Calculated properties

1. β-Si3N4(0001) with 6.0 NH2 and 6.0 NH per nm², reaction Si-N-H* + AlCl3 → Si-N-AlCl2* + HCl (next cycle's ligand exchange; following N-H* + SiCl4 → N-SiCl3* + HCl and then N-SiCl3* + NH3 → N-SiCl2(NH2)* + HCl and then N-SiCl2(NH2)* + NH3 → N-SiCl(NH2)2* + HCl and then N-SiCl(NH2)2* + NH3 → N-Si(NH2)3* + HCl; the grafted Si is bonded to one NH of the surface), 1.50 nm² cell: r2SCAN+rVV10 saddle-point distance R(Al···N) of the bond formed in the reaction 1.89 Å, saddle-point distance R(N···H) of the bond broken in the reaction 1.13 Å, saddle-point distance R(Al···Cl) of the bond broken in the reaction 3.24 Å